| formula | symmetry | system | theory | remark | result |
|---|---|---|---|---|---|
| InGaZnO4 | P2/m | Zn on Ga's site next to interstitial H, with its cations ordered, in its lowest form at each charge | DD-r2SCAN | the supercell may bias an open shell's anisotropy; not checked against measurements | formation energy shift per percent of tensile biaxial (001) strain, q = +1, at EF = EV 28 meV/%; ∂E_form/∂ε for [100] uniaxial loading with free lateral relaxation, tensile strain positive, charge +1, Fermi energy at the VBM 6 meV/% |
| amorphous SiO2 with 4.1 OH per nm² | - | reaction O-H* + Mo(NMe2)4 → O-Mo(NMe2)3* + HNMe2 (Mo(NMe2)4 = tetrakis(dimethylamido)molybdenum) at a full inhibitor layer of (dimethylamino)trimethylsilane (bound by SiMe3(NMe2) + H* → SiC3H9* + C2H7N; 2.8 per nm²), less one molecule per cell,, 1.45 nm² cell | rev-vdW-DF2//r2SCAN+rVV10 | not checked against measurements; from a constrained structure, not a true saddle; its electronic state is in doubt; one patch of a glass that a learned potential made; the slab has a lower form | apparent barrier (transition state vs. separated reactants) 0.48 eV; activation energy from the adsorbed state 1.03 eV |